DFT results

According to r²SCAN, orthorhombic Ba3O8SrZr2 (space group Amm2, orthorhombic) has a mean nearest-neighbour distance of Ba of 2.571 Å.